Simulation summary

A surface Ga atom (bonded to 5 O; 2.7 Å below the adsorbate-free surface's top heavy atom) beside intact adsorbed AlCl3 on a-InGaZnO4 (6.9 OH/nm²) (θ = 0.86 nm⁻²) was studied in HSE06 ΔSCF on r2SCAN+rVV10 geometries (remark: its lab check passed, but had no case like this; one small patch, and a learned potential made the glass; the surface is metastable, as it has a lower form; a bond of the surface opens), where its EB(Ga 2p3/2) − EB(substrate Ga 2p3/2) equals 0.60 eV.
Within PBEsol on r2SCAN geometries, slip by 1/2[1-10] on (111) in Si (Fd-3m) (in the glide set) (remark: not checked against measurements) is found to have a γ_usf, relaxed parallel as well as perpendicular to the slip plane of 1747 mJ/m².
Within r2SCAN+rVV10, a slab model of the antipolar orthorhombic Pbca HfO2 (100) surface (free-standing, 6 cation layers) (Miller indices referred to a 10.0 × 5.2 × 5.0 Å cell, under -3% biaxial strain, clean surfaces) (remark: not checked against measurements) is found to have an energy of the equally strained parent crystal relative to the unstrained bulk monoclinic (P21/c) phase of 111.3 meV per cation.
Within ωB97M-V//r2SCAN+rVV10 with a CCSD(T) cluster correction, the reaction NH2* + aniline → NHPh* + NH3 on α-cristobalite SiO2(101) with a surface NH2 density of 4.9 nm⁻² (cell footprint 1.63 nm²) (remark: not checked against measurements; the slab has a lower form; the surface is metastable, as it has a lower form) is found to have an E(adsorbed products) − E(separated reactants) of -0.72 eV, a reaction energy including product desorption, relative to the separated reactants of -0.30 eV and a product desorption energy of 0.42 eV.
Cr on Ru's site at the basal ⟨a⟩ edge dislocation in Ru (P63/mmc) (Burgers vector 1/3⟨11-20⟩, line along ⟨1-100⟩, glide plane (0001), one defect per 9.3 Å of line) was studied in DFT (PBEsol), where its nearest-neighbor distance of Cr in the bulk equals 2.6 Å and its Löwdin charge of Cr in the bulk equals 0.34 e.